monoclinic ZrMgLi2S4 (P2/m) / r²SCAN / K0 57 GPa
ZnTa2O6 (P42/mnm), (001) surface, 9.2 Å film / GGA-PBEsol / ionization energy 7.79 eV
Cs4BaSrCd2As4 (I-42m) / HSE / harmonic average of the effective mass of holes over crystal directions 2.690 m₀ / mixing energy relative to Cs2SrCdAs2 and Cs2BaCdAs2 in the P-4m2 structure 1.195 meV per atom
Al7P3As4 (R3m), neutral Al-on-As antisite (site 2 of 4), 56-atom cell / CAM-B3LYP (remark: doubtful) / total magnetic moment per cell 0.500 μB / maximum site-projected spin moment 0.064 μB
monoclinic Ru3Co5Zr6Mg2 (Pm) / GGA-PBEsol / magnetic moment 0.06 μB per atom
RuRh2 (P-3m1), (11-20) surface, 6.7 Å film / r²SCAN / surface energy γ 2.77 J m⁻²
monoclinic NiPdY4 (C2/c), (001) facet, film thickness 5.1 Å / GAM / N(E) within ~0.2 eV of EF 1.218 states/eV per atom
tetragonal Bi3Ca4Ba2F2 (I4/mmm), neutral H(i) center, 33-atom cell, chemical potentials of the pure elements / MACE-MPA-0 (machine-learned potential) / ΔEf -0.58 eV
rhombohedral V3Nb2Ta2C7 (R-3m), Pb(V) center (site 2 of 2), dopant: Pb, 11.1% / r2SCAN+SOC / N(E) within ~0.4 eV of EF 0.433 states/eV per atom
YSc2Pd4In (R-3m), (10-10) surface, 6.7 Å film / r2SCAN+D3(BJ) / N(E) within ~0.2 eV of EF 0.691 states/eV per atom
BiAsSe3, sheet / DFT-LDA (remark: doubtful) / ionization energy 5.93 eV
hexagonal Co2Sc (P6_3/mmc), (10-10) facet, film thickness 8.2 Å / HSE03 / electron work function 3.49 eV